## BeF₃Na [#15]
r²SCAN+rVV10 results
heat of formation: -3.3 eV/atom

## B₂CrMo [#109]
GGA-PBE results
heat of formation: -0.5 eV/atom

## Cu₂GeS₃ [#44], spin-paired calculation
HSE06 hybrid DFT results
heat of formation: -0.4 eV/atom
experiment: Cu2GeS3 (Cc): formation enthalpy = -226 kJ/mol (298 K, EMF)

## HgP4 [P2/m]
r²SCAN+rVV10 results
heat of formation: 0.1 eV/atom

## GeOsSe [#14]
r²SCAN+rVV10 results
heat of formation: -0.2 eV/atom

## AlHg₂Mg₂ [#143]
GGA-PBEsol results
heat of formation: -0.2 eV/atom

## As₄Cd₂Cs [#139]
r2SCAN meta-GGA results
heat of formation: -0.2 eV/atom

## SrMg2As2 [I4/mmm]
GGA-PBEsol results
heat of formation: -0.8 eV/atom